DFT results

amorphous-phase GaF3, top Ga atom (originally bonded to 5 F) carrying 3 Me2amd (the surface has 3 F fewer; Me2amd = N,N'-dimethylacetamidinate), cell area 1.39 nm²; r²SCAN+rVV10 (remark: a state may be metastable; crowded by its periodic images; one site of one small amorphous model); Bader charge of the Ga atom 1.85 e; Σq_Bader over the ligands -1.22 e; distance the Ga atom is displaced outwards 1.91 Å; minimum Ga-surface bond length 1.92 Å; remaining back-bond count of the Ga atom to the surface 1